Calculated properties

DFT-LDA gives B2PN (Amm2) a m_e* of 0.41 m0. GGA-PBEsol predicts that monoclinic Ag2CO3 (P2_1/m, monoclinic) (uniaxial strain ∥ [001]: +1%) (remark: doubtful: it relaxed to a cell whose proportions differ from the given one's by over 8%) has a m_e* of 0.79 m0. rev-vdW-DF2 gives monoclinic Sc4Sb2Se9 (Cm, monoclinic) (remark: doubtful) a m_e* of 0.88 m0. GGA-PBEsol gives trigonal In2AlPAs2 (P3m1, trigonal) a m_e* of 0.04 m0. AK13 predicts that orthorhombic MgSiN2 (Pna2_1, orthorhombic) (at 6 GPa) has a m_e* of 0.41 m0. OFR2 gives Ag4AlGa3Te8 (C2) a m_e* of 0.08 m0. r²SCAN gives orthorhombic AuNa2AsS4 (Pmn2_1, orthorhombic) (lattice fixed to that of AgNa2AsS4) a m_e* of 0.62 m0. mTASK predicts that cubic intermetallic MgZrCoIn (F-43m, cubic) has a m_e* of 1.18 m0. GGA-PBEsol predicts that triclinic SrCa3SiGe (P1, triclinic) has a m_e* of 0.19 m0. AK13 predicts that Pb5STe4 (R-3m) (remark: doubtful) has a m_e* of 0.30 m0. GGA-PBEsol predicts that trigonal InAl5B2N8 (P3m1, trigonal) has a m_e* of 0.69 m0. HSE predicts that Bi3NbO7 (C2221) has a m_e* of 0.61 m0. AM05 predicts that rhombohedral strontium zinc oxide SrZnO2 (R-3m, rhombohedral) (under biaxial strain of +2% in the (10-10) plane) has a m_e* of 0.50 m0. HSE predicts that SnSe (P21/m) (-3% uniaxial strain along [100]) has a m_e* of 0.21 m0. GGA-PBEsol predicts that rhombohedral BePb3Te3S (R3m, rhombohedral) has a m_e* of 1.43 m0. HSE06+D3(BJ) gives triclinic C10H18Br2N4S2Sn (P-1, triclinic) (remark: doubtful) a m_e* of 2.43 m0.